DFT results

We ran vdW-DF-cx on a 2D form of MnBi2Te4 (R-3m) (2-layer stack) and found that its electron affinity is 4.05 eV.
We ran PET-OMAD-S (machine-learned potential) on Li4ZnCd3As4 (P-43m) and found that its volume is 19.4 Å³/atom.
We ran PET-OMAD-S+D3(BJ) (machine-learned potential) on In5Ga3Te2Se2S4 (P3m1) and found that its shear modulus (Hill average) is 20.55 GPa, its Young's modulus (Hill average) is 52.07 GPa, its elastic constant C11 is 76.51 GPa, its elastic constant C12 is 26.72 GPa, its elastic constant C13 is 18.61 GPa and its elastic constant C33 is 58.48 GPa.
We ran DFT-PBEsol on boron thiophosphate (BPS4) (I-4) and found that its hole mass (harmonic mean over directions) is 0.540 m_e, its shear modulus (Hill average) is 28.38 GPa, its Young's modulus (Hill average) is 68.60 GPa, its elastic constant C11 is 78.58 GPa, its elastic constant C12 is -2.59 GPa and its elastic constant C13 is 36.28 GPa.
We ran DFT-PBEsol on B2 AgCd (110) (t_film = 11.7 Å) and found that its density of states within about 0.2 eV of the Fermi level is 0.370 states/eV per atom.
We ran PET-MAD-S 1.6 (machine-learned potential) on Sc3AlInN5 (Cm) and found that its formation energy is -1.55 eV/atom.
We ran DFT-PBE on BaMnCoAs2 (I-4m2) (remark: doubtful) and found that its volume is 20.8 Å³/atom.
We ran DFT-PBEsol on the (110) surface of Heusler LuCu2In (Fm-3m) (9.1 Å film) and found that its mean distance to the nearest neighbour is 2.747 Å, its distance between the film's outermost nuclei is 7.198 Å and its shortest distance between two atoms is 2.726 Å.
When Al2PAs (11-20) (P3m1) (t_film = 11.8 Å) is calculated with DFT-PBE, the ionization potential is 5.63 eV.
We ran DFT-PBE on Fe_Ga (4-fold site) in GaAlNAs (P3m1) (1 out of 8) and found that its density of states within about 0.4 eV of the Fermi level is 0.198 states/eV per atom, its spin polarisation near the Fermi level is -29.60 %, its net spin moment of the cell is 2.197 μB and its largest spin moment on one atom is 2.012 μB.
When Ca6As3Br2Cl (P31m) is calculated with PET-OMat-S (machine-learned potential), the formation energy is -1.61 eV/atom.
We ran DFT-PBE on ilmenite-type lithium niobate (11-20) (R-3) (t_film = 7.8 Å) and found that its electron affinity is 3.19 eV. In experiments on LiNbO3 (R3c), the electron affinity is 1.5 eV.
When a (11-20)-cut slab of InGaN2 (thickness t ≈ 8 Å (ordered-cell indices), Bi substitution at the outermost In sites) is calculated with rSCAN, the ionization potential is 4.91 eV.
When rocksalt manganese(II) oxide (001) (t_film = 17.4 Å) is calculated with WC (remark: not the ground state), the density of states within about 0.2 eV of the Fermi level is 0.483 states/eV per atom, the spin polarisation near the Fermi level is 24.34 % and the largest spin moment on one atom is 4.161 μB.
We ran DFT-PBE on the (100) surface of In2SbAs (P-4m2) (20.4 Å film) and found that its electron affinity is 4.45 eV.
We ran DFT-PBEsol on neutral V_N (next to 3 Hf, 2 Ti and 1 Zr) in Hf2ZrTi2N5 (C2/m) (relative to the pure elements, supercell of 30 atoms) and found that its formation energy is 3.30 eV.